compound	symmetry	functional	remark	average electron effective mass [m0]
GaVO₄	No. 63	DFT (PBEsol)	-	2.89
NaMoIn₂F₆	No. 225	HISS	-	0.45
Ac₂SeSBr₂	No. 115	DFT (PBEsol)	-	0.55
InAlBP₃	No. 31	DFT (r2SCAN)	-	0.37
InCu₃S₂	No. 12	BEEF-vdW	-	0.40
Cs₂NaInBr₂Cl₄	No. 139	DFT (r2SCAN)	-	0.43
Fr₂NbSeBr₅	No. 107	DFT (PBEsol)	-	1.33
Be2Si2AsP3	C2	DFT (r2SCAN)	-	0.35
YGaAl₃N₅	No. 44	DFT (PBEsol)	-	0.32
Rb₂Pb₂STe₂	No. 12	vdW-DF3-opt2	doubtful	0.61
BeAl₂SiAs₄	No. 121	AM05	-	0.34
Sr₂AgAs	No. 225	HLE16	-	0.20
Mg₂NiO₃	No. 71	r2SCAN+rVV10	doubtful	2.28
ordered LiMg₀.₇₅Zn₀.₂₅As	No. 215	DFT (r2SCAN)	-	0.31
ordered AlP₀.₆Sb₀.₄	No. 119	BEEF-vdW	-	0.37
glaserite-type K₁.₅Na₀.₅MoO₄	No. 164	DFT (r2SCAN)	doubtful	4.99
ordered Al₀.₅Ga₀.₅Sb₀.₇₅P₀.₂₅	No. 35	DFT (r2SCAN)	-	0.15
Sr₂HfS₄	No. 139	DFT (r2SCAN)	doubtful	0.24
K₃Mg₂BiO₆	No. 12	DFT (PBEsol)	-	0.47
Li2BiIO6	Fm-3m	DFT (LDA)	-	0.23
ordered MgS₀.₂₅Se₀.₅Te₀.₂₅	No. 12	LMBJ	doubtful	0.32
ordered Cs₀.₅K₀.₅Ga₀.₅In₀.₅Cl₃	No. 146	DFT (r2SCAN)	-	0.41
VFe4AlSi2	R-3m	HISS	-	1.34
KTlI₂	No. 160	WC	-	0.35
MgBi₄O₈	No. 2	PBEsol+D3(BJ)	-	0.62
Mg3BN3	P63/m	r2SCAN+D3(BJ)	-	0.33
ZnSiN₂	No. 166	TASK	-	0.44
Sc₂In₂Ga₃N₇	No. 160	hybrid DFT (HSE06)	-	0.31
Na2TeBr4I2	I4/m	DFT (r2SCAN)	doubtful	0.25
BeAu2SiS4	I-4	r2SCAN+SOC	-	0.22
Ga₃BP₄	No. 160	DFT (LDA)	-	0.25
ordered InSe₀.₂₅S₀.₇₅	No. 6	rVV10	doubtful: the gap is so narrow that the bands may be inverted	0.07